Computed values

Ta guest atoms at the symmetric (11-23)[1-100] tilt boundary of hcp Ru, replacing Ru, 1.21 solute atoms per nm² by DFT (r2SCAN) -> shortest Ta–Ru interatomic distance 2.69 Å, Q_Bader of solute Ta 1.41 e, increase in normal expansion over the pure, solute-free grain boundary 0.03 Å